DFT results

Q: What does DD-r2SCAN give for S on Zn's site in zinc-blende ZnS (F-43m) (net spin 0 μB at charge +2 and 1 μB at charge +1) (remark: the spin is unsure; a lower electronic state was found; such barriers missed their lab check, and real ones can be far lower)?
A: The classical capture barrier from the configuration-coordinate curves (hole capture at charge +1) is 0.02 eV.

Q: What does r2SCAN meta-GGA give for Rh substituting for In in zinc-blende indium phosphide (spin-polarized, total moment 2 μB at charge state 0 and 3 μB at charge state -1) (remark: the spin is unsure; from an extrapolated curve; such barriers missed their lab check, and real ones can be far lower)?
A: The classical capture barrier from the configuration-coordinate curves (hole capture at charge -1) is 0.57 eV.

Q: What does DD-r2SCAN give for Cu substituting for La in hexagonal lanthanum oxide (#164) (spin-polarized, total moment 0 μB at charge state 0 and 1 μB at charge state -1) (remark: it has rearranged away from the named sites; such barriers missed their lab check, and real ones can be far lower)?
A: The classical capture barrier from the configuration-coordinate curves (electron capture at charge 0) is 1.74 eV and the Marcus capture barrier (electron capture at charge 0) is 1.62 eV.

Q: What does HSE06 hybrid DFT give for Pd substituting for Zr in monoclinic zirconia (#14) (total spin moment of 1 μB in the -1 charge state and 0 μB in the -2 charge state, with a metastable structure in the -1 charge state) (remark: the carrier changes its orbital on the way; from an extrapolated curve; such barriers missed their lab check, and real ones can be far lower)?
A: The classical capture barrier from the configuration-coordinate curves (electron capture at charge -1) is 0.67 eV.

Task: estimate the HISS result for Mg substituting for Al in α-alumina (spin-polarized, total moment 1 μB at charge state 0 and 0 μB at charge state -1) (remark: from an extrapolated curve; such barriers missed their lab check, and real ones can be far lower).
Answer: classical capture barrier from the configuration-coordinate curves (hole capture at charge -1) 0.02 eV and Marcus capture barrier (hole capture at charge -1) 0.03 eV

Task: estimate the r2SCAN meta-GGA result for a W interstitial defect in monoclinic hafnium oxide (#14) (spin-polarized, total moment 1 μB at charge state +3 and 0 μB at charge state +2) (remark: such barriers missed their lab check, and real ones can be far lower).
Answer: classical capture barrier from the configuration-coordinate curves (electron capture at charge +3) 0.71 eV and Marcus capture barrier (electron capture at charge +3) 0.57 eV

Q: What does HSE06 hybrid DFT give for Ag substituting for Hf in HfZrO4 (HZO) (#7) (spin-polarized, total moment 1 μB at charge state -2 and 0 μB at charge state -3) (remark: such barriers missed their lab check, and real ones can be far lower)?
A: The classical capture barrier from the configuration-coordinate curves (electron capture at charge -2) is 0.73 eV and the Marcus capture barrier (electron capture at charge -2) is 0.74 eV.

Task: estimate the DD-r2SCAN result for a complex of a H interstitial defect and Ge substituting for Si in 4H-silicon carbide (quasi-cubic (k) Si site, total magnetic moment 0 μB for q = +1 and 1 μB for q = 0, metastable configuration for q = +1) (remark: one charge is never the lowest (negative U); one vibration describes it poorly; from an extrapolated curve; such barriers missed their lab check, and real ones can be far lower).
Answer: classical capture barrier from the configuration-coordinate curves (electron capture at charge +1) 0.13 eV, Marcus capture barrier (electron capture at charge +1) 0.14 eV and Marcus capture barrier (hole capture at charge 0) 0.01 eV

Task: estimate the HISS result for Re substituting for Ti in rutile titanium dioxide (total spin moment of 2 μB in the +1 charge state and 3 μB in the 0 charge state, with a metastable structure in the +1 charge state) (remark: the carrier changes its orbital on the way; depends on the cell's size; the host also self-traps holes; from an extrapolated curve; such barriers missed their lab check, and real ones can be far lower).
Answer: classical capture barrier from the configuration-coordinate curves (hole capture at charge 0) 0.73 eV

Q: What does HSE06 hybrid DFT give for a complex of a vacancy on the O sublattice and Ti substituting for Ga in β-gallium oxide (#12) (Ga site with 6 O neighbours at a mean 2.00 Å and O site with 3 Ga neighbours at a mean 1.87 Å, magnetic moment 1 μ_B at q = +2 and 0 μ_B at q = +1, metastable configuration at q = +2) (remark: one charge is never the lowest (negative U); the pair isn't bound at some charges; from an extrapolated curve; such barriers missed their lab check, and real ones can be far lower)?
A: The classical capture barrier from the configuration-coordinate curves (electron capture at charge +2) is 0.27 eV.

Q: What does HSE06 hybrid DFT give for a complex of a H interstitial defect and a H interstitial defect in beta-silicon nitride (total spin moment of 1 μB in the -1 charge state and 0 μB in the -2 charge state, with a metastable structure in the -1 charge state) (remark: one charge is never the lowest (negative U); the pair isn't bound at some charges; such barriers missed their lab check, and real ones can be far lower)?
A: The classical capture barrier from the configuration-coordinate curves (electron capture at charge -1) is 0.34 eV, the Marcus capture barrier (electron capture at charge -1) is 0.75 eV, the classical capture barrier from the configuration-coordinate curves (hole capture at charge -2) is 1.62 eV and the Marcus capture barrier (hole capture at charge -2) is 0.28 eV.

Q: What does HSE06 hybrid DFT give for Mo substituting for Al in wurtzite aluminum nitride (spin-polarized, total moment 0 μB at charge state +3 and 1 μB at charge state +2) (remark: such barriers missed their lab check, and real ones can be far lower)?
A: The classical capture barrier from the configuration-coordinate curves (hole capture at charge +2) is 0.02 eV and the Marcus capture barrier (hole capture at charge +2) is 0.02 eV.

Q: What does r2SCAN meta-GGA give for Au substituting for In in cubic indium oxide (at the In site with 6 O neighbors (average distance 2.18 Å), spin moment 0 μB in the +2 charge state and 1 μB in the +1 charge state) (remark: one charge is never the lowest (negative U); from an extrapolated curve; such barriers missed their lab check, and real ones can be far lower)?
A: The classical capture barrier from the configuration-coordinate curves (electron capture at charge +2) is 0.02 eV and the Marcus capture barrier (electron capture at charge +2) is 0.01 eV.

Task: estimate the HSE06 hybrid DFT result for Ge substituting for Mg in periclase (magnesium oxide) (spin-polarized, total moment 0 μB at charge state +2 and 1 μB at charge state +1) (remark: one charge is never the lowest (negative U); from an extrapolated curve; such barriers missed their lab check, and real ones can be far lower).
Answer: classical capture barrier from the configuration-coordinate curves (electron capture at charge +2) 0.00 eV, Marcus capture barrier (electron capture at charge +2) 0.00 eV and Marcus capture barrier (hole capture at charge +1) 0.82 eV